First-principles data

At the DFT-LDA level, a neutral Mg monovacancy in Mg2InGa3O8 (No. 166) (calculated in a cell of 28 atoms) shows a total spin magnetic moment of the cell of 2 Bohr magnetons and a maximum site-projected spin moment of 0.434 Bohr magnetons.
At the PBE+D3(BJ) level, a neutral W monovacancy in WSe2 (No. 194) (-1.2% biaxial strain in the (0001) plane, 24-atom supercell) (remark: doubtful: the moment doesn't fit the electron count, so bands are partly filled on this k-mesh) shows a total spin magnetic moment of the cell of 0.745 Bohr magnetons and a maximum site-projected spin moment of 0.057 Bohr magnetons.
At the revPBE level, Mn substituting for Cd (site 6 of 6) in Cd6S3SeTe2 (P3m1) (1 in 18) shows a total spin magnetic moment of the cell of 5 Bohr magnetons and a maximum site-projected spin moment of 4.526 Bohr magnetons.
According to DFT (PBEsol), a Cd substitutional on In (site 1 of 2) in In2AlGaS6 (No. 146) (1-in-6 replacement) (remark: doubtful: the moment doesn't fit the electron count, so bands are partly filled on this k-mesh) has a total spin magnetic moment of the cell of 0.740 Bohr magnetons and a maximum site-projected spin moment of 0.050 Bohr magnetons.
According to DFT (PBE), the neutral Y self-interstitial in YLuCl6 (No. 174) (calculated in a cell of 24 atoms) (remark: doubtful: the moment doesn't fit the electron count, so bands are partly filled on this k-mesh) has a total spin magnetic moment of the cell of 1.141 Bohr magnetons and a maximum site-projected spin moment of 0.761 Bohr magnetons.
At the r²SCAN+rVV10 level, a Se substitutional on P (8-fold site) in Sr3P4 (No. 9) (1-in-16 replacement) (remark: doubtful: the moment doesn't fit the electron count, so bands are partly filled on this k-mesh) shows a total spin magnetic moment of the cell of 0.566 Bohr magnetons and a maximum site-projected spin moment of 0.113 Bohr magnetons.
At the DFT (PBEsol) level, a neutral P vacancy (site 1 of 2) in Al4P3As (Amm2) (32-atom cell) (remark: doubtful) shows a total spin magnetic moment of the cell of 0.324 Bohr magnetons and a maximum site-projected spin moment of 0.029 Bohr magnetons.
At the r2SCAN meta-GGA level, a neutral Na monovacancy (site 3 of 3) in Na3BiO4 (No. 13) (calculated in a cell of 32 atoms) shows a total spin magnetic moment of the cell of 1.002 Bohr magnetons and a maximum site-projected spin moment of 0.428 Bohr magnetons.